Simulation summary

r²SCAN+rVV10 with HSE06 band edges run on B3 BeTe (100)/monoclinic Ba₂ZnO₃ (001) finished: VBM of BeTe relative to Ba₂ZnO₃ = 2.59 eV, CBM of BeTe relative to Ba₂ZnO₃ = 0.507 eV
HSE06+SOC run on AlAs/In₀.₂₅Al₀.₁₂₅Ga₀.₆₂₅P heterostructure, coherently strained to (001)-oriented GaAs finished: CBM of In₀.₂₅Al₀.₁₂₅Ga₀.₆₂₅P relative to AlAs = 0.0788 eV, VBM of AlAs relative to In₀.₂₅Al₀.₁₂₅Ga₀.₆₂₅P = -0.0978 eV, theoretical band gap of AlAs = 1.97 eV, theoretical band gap of In₀.₂₅Al₀.₁₂₅Ga₀.₆₂₅P = 1.95 eV
r²SCAN+rVV10 run on Fm-3m SrF2(110) on I-42d CuInS2(110) finished: work of separation = 0.719 J/m², shortest interatomic distance across the interface = 2.14 angstrom, interfacial dipole shift = -2.14 eV
r²SCAN+rVV10 run on Im-3m Na(110) on Pnma Ni2Si(100), fit 2 finished: work of separation = 1.75 J/m², shortest interatomic distance across the interface = 2.91 angstrom, Φ(Na) − Φ(Ni₂Si) = -1.74 eV
r²SCAN+rVV10 run on Mo (110)/Al-terminated LiAlO₂ (101) interface (remark: this method failed a lab check: a work of adhesion's change between two substrates) finished: work of separation = 2.14 J/m², adhesion work (no more than twice the surface energy of the metal) = 2.14 J/m², contact angle = 111 degrees
r²SCAN+rVV10 with HSE06 band edges run on face-centered cubic Pt (100)/ReO3-type ScF₃ (100) (remark: this method failed a lab check: a barrier's change between two metals on one substrate) finished: n-type Schottky barrier height = 2.59 eV, p-type Schottky barrier height = 6.20 eV
r²SCAN+rVV10 run on orthorhombic Ba₃P₄ (110)/monoclinic As₂Se₃ (010) finished: work of separation = 0.627 J/m², shortest interatomic distance across the interface = 2.36 angstrom, interfacial dipole shift = -1.78 eV
DFT (r2SCAN) run on tetragonal UNiAs₂(101) in P4/nmm, No. 129 finished: surface energy = 1.11 J/m²
DFT (r2SCAN) run on tetragonal BeZnGe₂As₄ in I4̄2m, No. 121 finished: work of adhesion to the (001) face of MgO calculated with the r²SCAN meta-GGA = 0.22 J/m²
r²SCAN+rVV10 run on tetragonal Ba₄As₂O (101)/monoclinic ZnSiO₃ (100), lattice match 2 finished: work of separation = 2.09 J/m², shortest interatomic distance across the interface = 2.33 angstrom, interfacial dipole shift = -0.823 eV
r²SCAN+rVV10 run on tetragonal WSi₂ (001)/tetragonal MgF₂ (100) finished: shortest interatomic distance across the interface = 1.82 angstrom, interfacial dipole shift = 0.0853 eV
hybrid DFT (HSE06) run on rock-salt PbTe in Fm-3m finished: theoretical energy band gap = 1.15 eV; vs experiment: band gap 0.31 eV (rock salt, 300 K)
r²SCAN+rVV10 run on Ni (111)/AlF₃ (112̄0) interface (remark: this method failed a lab check: a work of adhesion's change between two substrates) finished: work of separation = 0.300 J/m², adhesion work (no more than twice the surface energy of the metal) = 0.302 J/m², contact angle = 151 degrees
r²SCAN+rVV10 run on Cu₃Au (111) contact to ML WSi₂N₄ finished: unrelaxed work of adhesion = 0.439 J/m², interlayer distance = 3.22 angstrom, contact work function = 5.03 eV, shift of the vacuum level caused by the 2D overlayer = -0.807 eV
r²SCAN+rVV10 run on cubic Sc₂O₃ (100)/rhombohedral NaTlO₂ (101̄4) finished: work of separation = 1.28 J/m², shortest interatomic distance across the interface = 2.00 angstrom, interfacial dipole shift = 0.175 eV
r²SCAN+rVV10 with HSE06 band edges run on hexagonal La (0001)/cubic BP (111)B (remark: this method failed a lab check: a barrier's change between two metals on one substrate) finished: n-type Schottky barrier height = 0.456 eV, p-type Schottky barrier height = 1.49 eV
r²SCAN+rVV10 with HSE06 band edges run on P4/nmm HfSiS(001) on Cmcm BaCu4S3(021) (remark: this method failed a lab check: a barrier's change between two metals on one substrate) finished: n-type Schottky barrier height = 0.448 eV, p-type Schottky barrier height = 0.419 eV
r²SCAN+rVV10 run on P-3m1 Ta2C(01-11) on P63/mmc Ru(0001), fit 2 finished: work of separation = 4.58 J/m², shortest interatomic distance across the interface = 2.28 angstrom, Φ(Ta₂C) − Φ(Ru) = -0.621 eV
DFT (r2SCAN) run on orthorhombic ZnBe₂S₃ in Fdd2, No. 43 finished: ΔEf = -1.12 eV atom⁻¹
r²SCAN+rVV10 with HSE06 band edges run on cubic TbHg (100)/chalcopyrite MgGeAs₂ (001) (remark: this method failed a lab check: a barrier's change between two metals on one substrate; 4f levels left out) finished: n-type Schottky barrier height = 0.642 eV, p-type Schottky barrier height = 0.871 eV
r²SCAN+rVV10 run on face-centered cubic Rh (100)/tetragonal AlInAs₂ (001) [zincblende (100)] finished: shortest interatomic distance across the interface = 2.38 angstrom, interfacial dipole shift = 1.11 eV
r²SCAN+rVV10 run on P21/c La2Si2O7(011) on I41/amd TiO2(112) finished: work of separation = 0.705 J/m², shortest interatomic distance across the interface = 2.08 angstrom, interfacial dipole shift = -1.95 eV
r²SCAN+rVV10 with HSE06 band edges run on Pnnm FeAs2(001) on I-42d CuInS2(101) finished: VBM of FeAs₂ relative to CuInS₂ = 0.156 eV, CBM of FeAs₂ relative to CuInS₂ = 0.292 eV
DFT (r2SCAN) run on hexagonal CuNbTe₂ in P6₃mc, No. 186 finished: ΔEf = -0.32 eV atom⁻¹
r²SCAN+rVV10 run on cubic LaSb (100)/monoclinic Y₂SiO₅ (101̄) (remark: this method failed a lab check: work of separation) finished: work of separation = 1.31 J/m²
r²SCAN+rVV10 run on CuAu-I-type MnPt (110)/orthorhombic Na₃AgO₂ (001) finished: shortest interatomic distance across the interface = 1.99 angstrom, interfacial dipole shift = 3.23 eV
r²SCAN+rVV10 run on body-centered cubic Nb (100)/rhombohedral Fe₂O₃ (011̄2) finished: shortest interatomic distance across the interface = 2.04 angstrom, interfacial dipole shift = -0.861 eV
DFT (r2SCAN) run on amorphous Al₂O₃ with a SbTa overlayer (remark: a learned potential made the glass) finished: work function of the metal surface exposed by separating the interface = 4.52 eV, unrelaxed W_sep = 0.194 J/m²
r²SCAN+rVV10 run on cubic InSb (110)/hexagonal CdS (112̄0) finished: work of separation = 0.379 J/m², shortest interatomic distance across the interface = 2.53 angstrom, interfacial dipole shift = -0.233 eV
r²SCAN+rVV10 with HSE06 band edges run on trigonal MgAl₂C₂ (101̄1)/cubic ZnS (110) finished: VBM of MgAl₂C₂ relative to ZnS = 1.75 eV, CBM of MgAl₂C₂ relative to ZnS = 0.871 eV
r²SCAN+rVV10 run on tetragonal ZnGeAs₂ (110)/orthorhombic NdRhO₃ (100) finished: work of separation = 1.77 J/m², shortest interatomic distance across the interface = 1.83 angstrom, interfacial dipole shift = 0.298 eV
r²SCAN+rVV10 run on rhombohedral Ni₃Se₂ (101̄1)/hexagonal YSi₂ (101̄1) finished: work of separation = 1.52 J/m², shortest interatomic distance across the interface = 2.19 angstrom, Φ(Ni₃Se₂) − Φ(YSi₂) = 0.493 eV